First-principles data

## the gas-phase dissociative electron attachment e⁻ + Et2O → CH3CH2OCH2CH2 + H⁻, parent molecule: diethyl ether
B2GP-PLYP-D3(BJ)//ωB97X-D3(BJ) results
remark: not checked against measurements
thermodynamic energy threshold E_thr at 0 K: 3.73 eV

## Ru (P63/mmc), Ga on Ru's site at the coherent twin boundary on (10-11)
DFT-r2SCAN results
remark: not checked against measurements
segregation energy at the smaller site in the fault plane (negative = bound): -0.485 eV

## cubic gallium antimonide, arsenic interstitial, dopant-favourable growth limit, μ_As − μ_As(elemental) = -0.46 eV
r2SCAN+rVV10 with HSE06 band edges results
remark: an unsure finite-size correction; a lower state may be missing; not checked against measurements
defect formation energy ΔH_D,q (q = +1, E_F = E_V): 2.80 eV
defect formation energy ΔH_D,q (q = -1, E_F = E_V): 3.83 eV
defect formation energy ΔH_D,q (q = -2, E_F = E_V): 5.36 eV
defect formation energy ΔH_D,q (q = -3, E_F = E_V): 6.41 eV
energy of defect formation with the Fermi level at the gap centre: 3.24 eV

## amorphous In-Ga-Zn oxide (In:Ga:Zn = 2:1:1), 18 Ga atoms, defect-free, quenched sample 3
DFT-r2SCAN results
remark: such values missed their lab check; a learned potential made the glass
all-site mean magnitude of C_Q (eQV_zz/h) for ⁷¹Ga: 15.3 MHz
average magnitude of C_Q(⁷¹Ga) for the 12 Ga atoms bonded to 4 O: 16.0 MHz
average magnitude of C_Q(⁷¹Ga) for the 5 Ga atoms bonded to 5 O: 14.7 MHz

## α-germanium telluride (#160), silicon substitutional on tellurium
r2SCAN+rVV10 results
QTAIM charge of the Si atom with the defect in the -2 charge state: -0.23 e

## decomposition of chemisorbed or physisorbed C2H4 to surface-bound CH2CH and H on Co/Si-terminated CoSi(100)
harmonic transition-state theory on RPBE//rev-vdW-DF2 results
decadic logarithm of the forward rate coefficient in s⁻¹ at 200 °C: 0.4
decadic logarithm of the forward rate coefficient in s⁻¹ at 300 °C: 2.4
decadic logarithm of the forward rate coefficient in s⁻¹ at 400 °C: 3.8
log10 of the reverse reaction rate per site in s⁻¹ at unit coverages and 300 °C: 4.7
log10 of the probability of reaction per surface impingement from the gas at 300 °C: -8.4

## t-phase (P42/nmc) Hf0.5Zr0.5O2 with W dopants on 6.25% and compensating vacancies on 3.12% of the cation sublattice, 0 GPa, Zr15Hf14W2O64 quasirandom supercell, single configuration
r2SCAN+rVV10 results
remark: not checked against measurements; the tetragonal cell is distorted, and is tetragonal only on average
mean high-frequency relative permittivity: 4.93

## rutile-phase TiO2 containing 2 Al in place of Ti and 1 vacant O site per 8 formula units, lowest-energy configuration found, (100) film under -2% biaxial strain, space group P1
DD-PBE0 on r2SCAN+rVV10 geometries results
remark: not checked against measurements
calculated energy gap: 3.8 eV

## reaction Ti(CH3)2Cp2(g) + 2 SiH2Cl2(g) → TiSi2(s) + 12/5 CpH(g) + 4/5 H2(g) + 4 HCl(g)
r2SCAN+rVV10//rev-vdW-DF2 results
remark: this method missed its lab check, putting depositions too far uphill
reaction energy (electronic): 4.78 eV
Gibbs reaction energy at 200 °C, all gases at 1 bar each: 1.89 eV
Gibbs reaction energy at 300 °C, all gases at 1 bar each: 1.35 eV
Gibbs reaction energy at 400 °C, all gases at 1 bar each: 0.81 eV

## gas-phase dissociative electron attachment e⁻ + HfF4(NHMe2) → HfF4⁻ + HNMe2
PBE0-D3(BJ)//ωB97X-D3(BJ) results
remark: not checked against measurements
thermodynamic energy threshold E_thr at 0 K: 0.73 eV

## polar Pca2₁ phase of ZrO2 with 3.12 cat.% In and 3.12 cat.% Nb, 0 GPa, Zr30InNbO64 quasirandom supercell, single configuration
DFT (LDA) results
remark: not checked against measurements
isotropic aggregate bulk modulus, (K_V + K_R)/2: 221 GPa
shear modulus G (VRH): 108 GPa

## gaseous WOF⁺, triplet, cation of: fluorooxotungsten
ωB97X-D3(BJ) results
Hirshfeld charge on W: 1.25 e
Hirshfeld charge on O: -0.15 e
Hirshfeld charge on F: -0.11 e
Hirshfeld spin on W: 1.97
Hirshfeld spin on O: -0.04
Hirshfeld spin on F: 0.07

## amorphous 4:2:3 indium-gallium-zinc oxide, O atom (bonded to 2 In and 2 Zn; 3.38 Å from the defect) at an O vacancy holding one H (charge -1; as H on metal; the missing O was bonded to 1 In, 1 Ga and 2 Zn; nearest metals In at 1.4 Å, In at 2.1 Å, In at 2.1 Å, Zn at 3.0 Å and Ga at 3.4 Å)
HSE06 on r2SCAN geometries results
remark: such values missed their lab check; a learned potential made the glass; metals trap two of the electrons, and in HSE06 such forms are almost never as stable as charge +1
¹⁷O NMR quadrupolar coupling parameter C_Q: -1.96 MHz

## O vacancy in the vicinity of the a-In3GaZn2O8/a-HfO2 interface, z = 6.6 Å into a-In3GaZn2O8 (z = 0 at interface 2), bonding neighbors: 1 Ga, 1 In, 1 Zn, E_F = 0 at the a-In3GaZn2O8 VBM, O2 molecules as chemical potential reference
DFT-r2SCAN results
remark: one site in one model; not checked against measurements
E^f (q = 0): 3.59 eV

## amorphous In-Zn oxide (In:Zn = 1:1), O atom (bonded to 1 In and 2 Zn; 2.89 Å from the defect) at an O vacancy holding two H (charge +2; as one H on metal and a hydroxyl; the missing O was bonded to 4 In; nearest metals In at 2.0 Å, In at 2.1 Å, In at 2.4 Å, In at 2.6 Å and In at 3.5 Å)
DFT-r2SCAN results
remark: such values missed their lab check; a learned potential made the glass
¹⁷O NMR quadrupolar coupling parameter C_Q: 3.95 MHz
η_Q: 0.86

## cubic trimolybdenum silicide (#223), (211)-oriented surface, outer planes as cut: Mo2/Mo2Si2/Mo2/Mo2 at depths of 0.0/0.5/1.0/2.0 Å
rev-vdW-DF2 results
remark: not checked against measurements
electron work function: 4.5 eV